Relaxed structures from a DFT study of Cr on Al's site at the threading screw (c-type) dislocation in AlN (P63mc)

They can include metastable forms and reference structures, such as a clean host or a free molecule. Learned potentials proposed many of the starting structures, and made any amorphous part.

The defect in the dipole's cell (Al335CrN336, net moment 3 μB), relaxed in r2SCAN:
672
Lattice="17.0646 -18.8737 2.4891 20.2065 18.8737 -2.4891 0 0 9.9566" pbc="T T T"
N 26.645 11.682 -1.424
N 17.377 11.675 -1.332
N 15.841 14.332 -1.32
N 20.459 11.693 -1.209
N 23.553 11.694 -1.241
N 18.909 14.407 -1.106
N 22.007 14.404 -1.056
Al 14.231 9.89 -1.021
Al 26.672 9.88 -0.881
Al 15.802 7.223 -0.822
Al 25.118 7.19 -0.75
Al 17.353 9.885 -0.766
Al 15.796 12.543 -0.826
N 20.45 17.11 -0.806
Al 20.455 9.888 -0.655
Al 23.562 9.888 -0.694
Al 25.12 12.578 -0.681
Al 17.348 4.505 -0.552
Al 18.902 7.191 -0.645
Al 22.01 7.189 -0.62
Al 18.899 12.586 -0.627
Al 22.008 12.584 -0.579
Al 20.454 4.497 -0.459
Al 23.572 4.492 -0.511
Al 17.337 15.276 -0.524
Al 20.452 15.278 -0.398
Al 18.901 1.81 -0.222
Al 22.011 1.807 -0.205
N 4.917 4.508 -0.114
N 31.197 1.86 -0.035
Al 23.519 -0.887 0.138
Al 1.802 0.886 0.078
Al 4.899 0.884 0.083
Al 35.959 0.885 0.119
N 7.982 4.617 0.093
Al 14.119 -0.921 0.201
Al 7.941 0.928 0.245
Al 32.769 0.929 0.233
N 9.335 2.077 0.17
N 32.844 4.525 0.187
Al 26.559 -0.918 0.328
N 9.6 7.209 0.403
Al 15.77 -3.578 0.496
Al 25.076 -3.598 0.544
Al 6.456 3.597 0.476
N 11.157 9.895 0.548
N 11.068 -4.5 0.596
N 11.16 4.506 0.588
N 29.72 4.515 0.639
N 29.782 -4.499 0.68
Al 29.681 -1.47 0.733
Al 11.064 1.5 0.671
Al 12.667 -3.527 0.822
Al 7.981 6.351 0.806
N 12.711 7.207 0.762
Al 26.602 -6.342 0.903
Al 31.321 3.542 0.86
Al 9.449 3.773 0.88
N 28.191 7.192 0.869
N 14.259 9.903 0.881
N 7.979 -4.486 1.05
Al 28.073 -3.757 0.968
N 12.873 1.963 1.039
N 26.634 9.877 1.019
N 31.488 -1.945 1.097
N 26.617 4.491 1.108
N 14.282 4.555 1.099
N 15.818 7.213 1.079
N 25.083 7.188 1.145
N 17.362 9.902 1.134
N 15.806 12.605 1.07
Al 11.133 -6.284 1.173
N 9.562 -1.736 1.216
N 28.189 1.774 1.244
Al 11.12 6.306 1.168
N 20.452 9.895 1.245
N 23.542 9.896 1.206
N 25.091 12.596 1.221
Al 9.575 -8.99 1.309
Al 29.739 -6.295 1.276
N 4.902 -4.476 1.34
N 17.347 4.475 1.348
Al 29.79 6.289 1.262
N 18.903 7.183 1.255
N 21.997 7.182 1.282
Al 12.674 9 1.32
N 18.906 12.609 1.272
N 21.998 12.603 1.321
N 20.445 4.472 1.443
N 23.547 4.47 1.393
N 17.35 15.315 1.368
Al 8.017 -6.3 1.545
Al 9.565 -3.618 1.506
N 6.43 -1.774 1.522
Al 28.226 3.648 1.542
Al 28.224 8.982 1.457
Al 14.221 11.693 1.476
N 20.449 15.305 1.501
Al 31.326 -3.665 1.626
N 34.4 -1.742 1.62
N 15.768 1.749 1.584
N 25.071 1.76 1.6
Al 12.705 3.682 1.559
Al 14.237 6.346 1.577
Al 26.663 6.298 1.63
Al 15.787 9.009 1.622
N 3.35 -1.769 1.661
N 18.878 1.769 1.678
N 21.982 1.769 1.695
Al 25.106 8.983 1.713
Al 17.339 11.691 1.746
Al 26.653 11.651 1.659
Al 15.766 14.391 1.734
Al 17.335 6.298 1.816
Al 18.894 8.99 1.8
Al 22.002 8.988 1.833
Al 23.555 11.683 1.837
Al 6.469 -3.609 1.909
Al 15.773 3.608 1.918
Al 20.446 6.292 1.916
Al 23.557 6.291 1.862
Al 20.446 11.687 1.867
N 17.302 -0.929 1.997
N 20.423 -0.925 1.994
N 23.526 -0.934 2.042
N 1.798 0.926 1.979
N 4.902 0.931 1.988
N 35.951 0.935 2.014
Al 25.117 3.602 1.968
Al 18.883 14.386 1.969
Al 22 14.379 2.021
Al 3.358 -3.6 2.068
N 14.095 -0.975 2.121
N 7.946 0.941 2.11
Al 18.884 3.601 2.082
Al 21.997 3.6 2.101
Al 7.883 -0.886 2.218
N 26.57 -0.936 2.196
Al 32.769 -0.934 2.232
Al 10.672 -0.719 2.198
Al 29.311 0.773 2.211
Al 14.135 0.948 2.19
N 32.753 0.985 2.156
N 18.871 -14.374 2.322
N 18.872 -3.61 2.266
N 21.986 -3.614 2.292
Al 4.893 -0.91 2.329
Al 17.314 0.911 2.342
Al 20.438 17.071 2.265
N 15.751 -14.369 2.408
N 20.431 -6.295 2.444
N 15.754 -3.616 2.391
N 25.098 -3.625 2.446
Al 1.798 -0.908 2.366
Al 35.954 -0.905 2.361
Al 20.426 0.909 2.381
Al 23.52 0.907 2.382
Al 26.51 0.88 2.354
N 10.973 0.998 2.431
N 6.475 3.622 2.382
N 17.32 -11.685 2.505
N 20.43 -11.678 2.48
N 18.877 -8.988 2.518
N 17.321 -6.297 2.492
N 23.545 -6.304 2.546
N 29.587 -0.944 2.488
N 23.526 -11.645 2.604
N 15.771 -8.996 2.626
N 21.983 -8.978 2.555
N 14.209 -11.668 2.679
N 25.102 -8.993 2.74
N 14.211 -6.335 2.688
N 12.638 -3.679 2.728
Al 15.742 -1.766 2.731
Al 18.868 -1.781 2.673
Al 21.974 -1.785 2.701
Al 3.353 1.783 2.666
N 9.554 3.698 2.739
N 8.027 6.328 2.706
Al 20.423 -15.294 2.847
N 26.65 -6.318 2.803
N 28.181 -3.674 2.829
Al 25.056 -1.793 2.839
Al 6.435 1.786 2.769
Al 34.398 1.775 2.762
N 31.314 3.713 2.763
Al 17.32 -15.293 2.862
N 12.646 -8.986 2.877
Al 20.428 -4.479 2.922
Al 14.216 -15.289 3.021
Al 18.879 -12.596 3.025
N 11.083 -11.67 2.977
Al 17.329 -4.477 2.97
Al 23.529 -4.487 3.015
Al 9.493 1.852 3.042
Al 4.91 4.486 2.962
Al 15.778 -12.592 3.122
Al 21.973 -12.586 3.076
Al 17.336 -9.896 3.139
Al 20.429 -9.887 3.106
Al 18.883 -7.184 3.072
Al 21.976 -7.178 3.104
N 11.085 -6.3 3.074
Al 28.134 -1.822 3.132
N 11.161 6.28 3.068
Al 23.516 -9.869 3.226
N 9.535 -8.987 3.208
Al 15.793 -7.201 3.191
N 29.779 -6.271 3.176
Al 14.244 -4.535 3.175
Al 7.978 4.524 3.225
Al 32.911 4.552 3.228
N 29.756 6.325 3.164
N 12.712 8.977 3.221
Al 14.235 -9.884 3.316
Al 25.072 -7.195 3.288
Al 26.604 -4.512 3.308
Al 12.727 -1.956 3.315
Al 31.407 1.987 3.325
Al 12.678 -12.575 3.36
N 7.957 -6.329 3.445
N 9.423 -3.723 3.375
N 28.115 3.822 3.388
N 28.193 8.993 3.357
N 14.265 11.681 3.374
Al 26.635 -9.875 3.478
Al 12.682 -7.198 3.471
N 31.3 -3.516 3.529
N 12.672 3.526 3.457
N 14.252 6.276 3.472
N 26.606 6.338 3.531
Al 9.568 7.195 3.473
N 15.81 8.981 3.52
Al 11.127 -9.89 3.611
Al 28.187 -7.183 3.591
N 25.08 8.997 3.613
Al 11.126 9.892 3.628
N 17.367 11.685 3.642
N 26.635 11.671 3.56
N 15.832 14.391 3.618
Al 11.101 -4.511 3.662
Al 11.076 4.499 3.685
Al 29.784 4.532 3.716
N 17.35 6.271 3.714
N 18.907 8.978 3.699
N 21.998 8.983 3.734
N 23.548 11.7 3.738
Al 9.568 -7.207 3.83
Al 29.701 -4.485 3.773
N 6.427 -3.576 3.819
N 10.963 -1.374 3.796
N 29.619 1.474 3.787
N 15.788 3.565 3.809
N 20.446 6.274 3.815
N 23.538 6.275 3.765
N 20.456 11.693 3.769
N 25.086 3.561 3.881
Al 12.665 7.194 3.851
Al 28.223 7.203 3.934
N 18.91 14.401 3.872
N 22.009 14.405 3.922
N 3.338 -3.572 3.968
N 18.888 3.574 3.98
N 21.986 3.571 4
Al 14.228 9.888 3.96
N 7.903 -0.868 4.065
N 32.771 -0.857 4.15
N 14.127 0.867 4.104
Al 26.663 9.877 4.101
Al 15.79 12.578 4.131
Al 7.967 -4.594 4.166
Al 9.287 -2.055 4.201
N 4.879 -0.876 4.228
N 26.485 0.767 4.247
N 17.308 0.878 4.234
Cr 27.866 2.083 4.198
Al 14.2 4.49 4.152
Al 26.625 4.593 4.228
Al 15.778 7.194 4.155
Al 25.092 7.22 4.231
Al 17.341 9.885 4.208
N 20.467 17.107 4.166
Al 31.137 -1.774 4.343
N 1.79 -0.878 4.265
N 35.947 -0.871 4.255
N 20.42 0.879 4.279
N 23.501 0.87 4.281
Al 12.463 1.768 4.263
Al 18.887 7.189 4.331
Al 20.448 9.888 4.322
Al 23.553 9.897 4.285
Al 25.118 12.582 4.297
Al 4.9 -4.503 4.418
Al 17.316 4.495 4.423
Al 21.997 7.192 4.359
Al 18.897 12.582 4.35
Al 22.006 12.587 4.399
Al 20.436 4.498 4.518
Al 23.548 4.498 4.466
Al 17.346 15.27 4.454
N 15.807 -1.822 4.627
N 18.894 -1.81 4.572
N 22.005 -1.814 4.601
Al 34.353 -1.797 4.643
N 3.381 1.81 4.566
Al 15.708 1.804 4.603
Al 20.457 15.277 4.577
N 20.429 -15.261 4.748
Al 3.344 -1.807 4.745
Al 6.431 -1.808 4.658
N 25.131 -1.841 4.739
N 6.519 1.809 4.67
Al 18.859 1.808 4.748
N 34.451 1.83 4.658
N 17.318 -15.259 4.762
N 20.444 -4.499 4.823
Al 21.967 1.806 4.778
Al 25.039 1.795 4.755
N 14.205 -15.249 4.917
N 18.881 -12.577 4.925
N 17.334 -4.505 4.869
N 23.563 -4.51 4.918
N 9.701 1.856 4.899
N 4.941 4.499 4.865
N 15.768 -12.57 5.022
N 21.99 -12.57 4.977
N 17.334 -9.893 5.039
N 20.439 -9.883 5.007
N 18.887 -7.193 4.972
N 21.997 -7.189 5.005
N 28.339 -1.844 4.998
N 23.546 -9.874 5.125
N 15.792 -7.222 5.089
N 14.269 -4.61 5.071
N 12.913 -2.071 5.149
Al 17.349 -0.881 5.069
Al 20.444 -0.885 5.072
Al 23.557 -0.891 5.126
Al 1.821 0.886 5.057
Al 4.936 0.881 5.072
Al 35.996 0.888 5.088
N 8.06 4.515 5.115
N 32.915 4.62 5.127
Al 17.313 -17.089 5.166
N 14.217 -9.869 5.214
N 25.113 -7.201 5.186
N 26.69 -4.516 5.2
Al 14.307 -0.925 5.227
Al 8.13 0.923 5.175
N 31.558 2.072 5.168
N 12.665 -12.522 5.252
Al 18.892 -3.578 5.345
Al 26.732 -0.951 5.268
Al 32.952 0.93 5.264
Al 18.878 -14.394 5.4
N 26.671 -9.886 5.377
N 12.653 -7.199 5.373
Al 21.994 -3.583 5.369
N 9.613 7.195 5.371
Al 15.779 -14.391 5.487
N 11.098 -9.875 5.512
N 28.238 -7.199 5.489
Al 20.437 -6.278 5.523
Al 15.795 -3.593 5.457
Al 25.096 -3.594 5.543
Al 6.48 3.58 5.471
N 11.159 9.884 5.527
Al 17.338 -11.694 5.583
Al 20.43 -11.687 5.558
Al 18.887 -8.985 5.595
Al 21.979 -8.977 5.636
Al 17.344 -6.284 5.567
Al 23.538 -6.284 5.628
N 11.089 -4.499 5.561
Al 11.183 -1.498 5.648
Al 29.809 1.516 5.638
N 11.181 4.501 5.579
N 29.734 4.49 5.628
Al 23.516 -11.67 5.691
Al 15.802 -8.998 5.706
N 9.539 -7.196 5.73
N 29.811 -4.498 5.667
N 12.708 7.192 5.748
Al 14.246 -11.666 5.752
Al 25.084 -8.986 5.818
Al 14.272 -6.344 5.781
Al 9.582 3.528 5.801
Al 8.021 6.294 5.777
N 28.19 7.205 5.837
Al 26.643 -6.293 5.874
Al 12.8 -3.769 5.857
Al 28.209 -3.526 5.89
Al 31.452 3.762 5.909
N 14.262 9.884 5.858
Al 12.685 -8.988 5.955
N 9.374 -1.959 6.013
N 14.27 4.487 6.035
N 26.646 9.899 6.001
N 15.843 12.549 6.032
Al 11.138 -11.666 6.065
Al 11.131 -6.299 6.138
N 7.966 -4.55 6.07
N 27.946 1.899 6.06
N 26.606 4.55 6.135
N 15.812 7.189 6.051
N 25.08 7.21 6.131
N 17.37 9.878 6.107
N 12.685 1.738 6.201
Al 11.117 6.285 6.158
Al 29.781 6.295 6.23
N 18.905 7.178 6.232
N 20.456 9.892 6.224
N 23.545 9.905 6.185
N 25.105 12.607 6.197
Al 9.577 -8.99 6.285
Al 29.739 -6.28 6.265
N 4.901 -4.469 6.318
N 31.33 -1.735 6.27
N 17.346 4.477 6.326
N 21.997 7.184 6.26
Al 12.676 8.987 6.299
N 18.917 12.598 6.252
N 22.007 12.605 6.299
N 20.447 4.472 6.42
N 23.543 4.473 6.366
Al 28.231 8.994 6.434
Al 14.237 11.672 6.443
N 17.379 15.301 6.363
Al 8.011 -6.34 6.547
Al 9.544 -3.678 6.532
N 34.45 -1.769 6.547
N 15.817 1.777 6.507
Al 12.683 3.619 6.49
Al 14.232 6.301 6.531
N 20.469 15.304 6.477
Al 31.309 -3.618 6.57
N 3.367 -1.765 6.646
N 6.478 -1.745 6.554
N 18.893 1.771 6.65
N 25.077 1.752 6.64
Al 28.171 3.655 6.568
Al 26.661 6.34 6.628
Al 15.789 8.989 6.595
Al 26.678 11.685 6.637
N 21.991 1.767 6.679
Al 25.111 9.003 6.695
Al 17.36 11.658 6.723
Al 15.839 14.291 6.732
Al 17.338 6.296 6.793
Al 23.558 6.295 6.84
Al 18.901 8.98 6.777
Al 22.007 8.99 6.811
Al 20.458 11.683 6.846
Al 23.566 11.691 6.815
Al 6.475 -3.604 6.889
Al 15.779 3.611 6.895
Al 20.449 6.291 6.894
Al 18.912 14.375 6.95
N 17.346 -0.929 6.975
N 20.449 -0.925 6.973
N 23.567 -0.935 7.022
N 1.823 0.927 6.957
N 4.945 0.932 6.967
N 35.99 0.934 6.993
Al 25.108 3.606 6.957
Al 22.019 14.381 6.999
N 17.332 -17.059 7.065
Al 3.363 -3.597 7.05
N 14.301 -0.939 7.092
N 32.942 0.946 7.13
N 8.153 0.978 7.095
Al 18.89 3.602 7.056
Al 22 3.599 7.081
N 18.888 -3.611 7.246
N 26.759 -1.009 7.181
Al 8.111 -0.944 7.163
Al 32.99 -0.882 7.246
Al 30.167 -0.713 7.2
Al 11.577 0.717 7.181
Al 14.365 0.887 7.203
Al 26.689 0.905 7.23
Al 20.475 17.069 7.249
N 18.886 -14.374 7.3
N 22 -3.616 7.269
Al 1.817 -0.907 7.345
Al 4.931 -0.908 7.312
Al 35.991 -0.906 7.336
Al 17.352 0.912 7.317
N 15.775 -14.361 7.387
N 20.439 -6.298 7.423
N 15.777 -3.619 7.363
N 25.113 -3.631 7.438
N 11.272 -1 7.412
Al 20.441 0.909 7.36
Al 23.542 0.905 7.372
N 29.906 1.02 7.397
N 6.496 3.619 7.366
N 17.331 -11.681 7.484
N 20.441 -11.683 7.46
N 18.884 -8.989 7.496
N 21.993 -8.988 7.535
N 17.331 -6.299 7.468
N 23.552 -6.306 7.527
N 23.55 -11.677 7.588
N 15.781 -8.987 7.606
Al 3.379 1.783 7.641
N 14.23 -11.638 7.653
N 25.107 -9.003 7.715
N 14.227 -6.322 7.681
N 12.696 -3.695 7.716
Al 18.894 -1.782 7.655
Al 21.998 -1.786 7.675
Al 6.507 1.769 7.704
N 9.611 3.681 7.707
N 8.04 6.337 7.669
Al 17.336 -15.292 7.841
Al 20.439 -15.295 7.825
N 26.662 -6.339 7.765
N 28.234 -3.682 7.794
Al 15.813 -1.784 7.753
Al 25.117 -1.785 7.78
Al 34.457 1.79 7.782
N 31.348 3.696 7.767
N 12.65 -8.978 7.856
Al 17.342 -4.483 7.945
Al 20.438 -4.481 7.901
Al 4.921 4.479 7.943
Al 14.239 -15.274 7.985
Al 18.887 -12.596 8.004
N 11.094 -11.662 7.97
N 11.09 -6.275 8.04
Al 23.537 -4.487 7.999
Al 12.756 -1.85 8.022
Al 15.789 -12.583 8.098
Al 21.985 -12.596 8.058
Al 17.342 -9.893 8.119
Al 20.435 -9.891 8.086
Al 18.889 -7.185 8.051
Al 21.983 -7.185 8.083
Al 31.385 1.847 8.06
N 11.165 6.301 8.059
N 29.742 6.283 8.127
Al 23.528 -9.889 8.202
N 9.54 -8.969 8.186
Al 15.804 -7.196 8.178
N 29.783 -6.3 8.166
Al 14.273 -4.52 8.203
Al 26.628 -4.538 8.239
Al 8.006 4.537 8.154
N 12.714 8.987 8.198
Al 12.716 -12.524 8.35
Al 14.245 -9.866 8.297
Al 25.079 -7.205 8.258
Al 9.522 1.959 8.294
Al 32.923 4.524 8.255
N 28.198 8.979 8.335
N 14.268 11.677 8.345
Al 12.685 -7.187 8.445
N 7.998 -6.271 8.442
N 31.439 -3.714 8.438
N 9.576 -3.523 8.43
Al 28.135 -1.955 8.371
N 12.825 3.725 8.36
N 14.292 6.33 8.432
Al 26.637 -9.89 8.454
N 28.214 3.518 8.467
N 26.649 6.276 8.523
Al 9.569 7.198 8.457
N 15.822 8.997 8.496
Al 11.128 -9.878 8.593
Al 28.189 -7.196 8.574
Al 11.148 4.513 8.645
N 25.096 8.981 8.593
Al 11.123 9.886 8.606
Al 11.174 -4.495 8.659
Al 29.767 -4.51 8.736
Al 29.817 4.493 8.706
N 17.364 6.28 8.696
N 23.55 6.269 8.74
N 18.915 8.976 8.679
N 22.005 8.981 8.712
Al 9.585 -7.187 8.821
N 6.46 -3.561 8.78
N 29.897 -1.333 8.825
N 11.285 1.373 8.777
N 15.821 3.578 8.805
N 25.101 3.562 8.847
N 20.458 6.273 8.794
Al 12.681 7.208 8.817
N 3.36 -3.57 8.949
Al 28.236 7.188 8.927
N 14.345 0.869 9.05
N 18.91 3.574 8.956
N 22.005 3.572 8.98
Al 8.049 -4.486 9.124
N 8.12 -0.864 9.077
N 32.971 -0.863 9.095
N 26.731 0.853 9.137
Al 31.573 -2.031 9.237
Al 9.785 -1.764 9.234
N 1.82 -0.878 9.244
N 4.937 -0.875 9.204
N 35.999 -0.874 9.236
N 17.367 0.878 9.216
Al 12.961 2.056 9.184
Al 26.686 4.49 9.185
Al 14.281 4.596 9.152
N 20.454 0.88 9.259
N 23.565 0.874 9.264
Al 28.37 1.777 9.284
Al 4.932 -4.491 9.394
N 3.353 1.812 9.54
Al 6.538 -1.801 9.574
N 18.867 -1.808 9.556
N 21.979 -1.814 9.574
N 6.441 1.826 9.6
Al 15.816 1.81 9.645
Al 25.164 1.797 9.645
N 17.329 -15.258 9.742
N 20.441 -15.261 9.725
Al 3.384 -1.805 9.716
N 15.73 -1.807 9.654
N 25.066 -1.828 9.674
Al 34.448 -1.803 9.679
N 34.377 1.815 9.683
N 17.309 -4.497 9.848
N 20.429 -4.498 9.801
N 14.219 -15.248 9.889
N 18.882 -12.575 9.904
N 23.54 -4.511 9.897
N 12.549 -1.855 9.879
N 15.77 -12.565 9.998
N 21.992 -12.576 9.957
N 17.325 -9.884 10.019
N 20.434 -9.884 9.986
N 18.875 -7.189 9.952
N 21.986 -7.191 9.982
Al 17.336 -17.088 10.147
N 23.539 -9.882 10.099
N 15.766 -7.194 10.075
N 26.611 -4.611 10.135
N 14.19 -4.513 10.093
Al 17.312 -0.879 10.059
Al 20.425 -0.884 10.05
N 12.67 -12.543 10.248
N 14.212 -9.868 10.196
N 25.088 -7.229 10.158
N 27.96 -2.064 10.204
N 12.638 -7.193 10.343
Al 18.875 -3.577 10.323
Al 21.978 -3.581 10.348
Al 18.885 -14.393 10.378
N 26.667 -9.887 10.356
Al 15.786 -14.385 10.462
Al 20.431 -11.689 10.536
N 11.093 -9.883 10.49
N 28.223 -7.205 10.477
Al 17.332 -6.276 10.549
Al 20.428 -6.277 10.501
Al 17.337 -11.689 10.562
Al 18.883 -8.982 10.574
Al 21.975 -8.979 10.612
Al 23.527 -6.288 10.602
Al 14.246 -11.668 10.739
Al 23.52 -11.674 10.661
Al 15.79 -8.983 10.686
N 9.542 -7.192 10.717
Al 25.072 -9.001 10.795
Al 14.23 -6.292 10.753
Al 12.679 -8.983 10.933
Al 11.129 -11.682 11.036
N 17.305 -17.061 12.048
